Calculated properties

With HSE06 at r²SCAN's lattice, we obtain for a substitutional Si impurity at the B site complexed with a B vacancy in boron nitride (space group No. 216) (charge 0, Cs symmetry) a ⟨d(Si–N)⟩ over 2 N neighbors of the defect Si of 1.660 Å.